| Formula | Space group | Case | Theory | Remark | Result |
|---|---|---|---|---|---|
| a-SiO2 with 1.4 free OH/nm² | - | reaction Si(tfac)2* + Htfac(g) → Si(tfac)3* + H* (on O) (tfac = trifluoroacetylacetonate) at a top Si atom (originally bonded to 4 O), 1.45 nm² supercell | ωB97M-V//r2SCAN+rVV10 | not checked against measurements; a state may be metastable; another Si also takes a fifth neighbour, which the equation doesn't show; crowded by its periodic images; one patch of a glass that a learned potential made; the site is in a strained three-membered ring; the surface is metastable, as it has a lower form | ligand-uptake reaction energy -0.77 eV |
| monoclinic HfO2 | P21/c | Mg on Hf's site next to S on O's site, charge -1, spin 1/2, on the O site with 3 Hf at a mean 2.08 Å, about C1 symmetry, nucleus: Hf with 6 O at 2.09 to 2.22 Å and 1 S at 2.47 Å, 2.47 Å from the atom with the most spin | hybrid DFT (HSE06) | this charge is never the stable one; the isotropic part lacks core polarization | isotropic hyperfine coupling constant of ¹⁷⁷Hf -14.6 MHz; ¹⁷⁷Hf anisotropic hyperfine parameter b (A∥ = a + 2b) -0.59 MHz |